Sc6AsSe5 (space group C2/m) / r²SCAN / principal EFG component V_zz at the As site: -0.25 ×10²¹ V/m² / asymmetry parameter η of the As EFG tensor: 0.55 / As NQCC (absolute value): 1.87 MHz / highest As NQR frequency: 0.982 MHz
BaSrGaGeN (space group P21/m) / r2SCAN+rVV10 / principal EFG component V_zz at the Ba site: 4.58 ×10²¹ V/m² / asymmetry parameter η of the Ba EFG tensor: 0.50 / Ba NQCC (absolute value): 26.1 MHz / highest Ba NQR frequency: 13.6 MHz / principal EFG component V_zz at the Sr site: 5.09 ×10²¹ V/m² / asymmetry parameter η of the Sr EFG tensor: 0.48